* alpha-Ga2O3 [R-3c]: r2SCAN meta-GGA E_compound − E_competing phases 18 meV per atom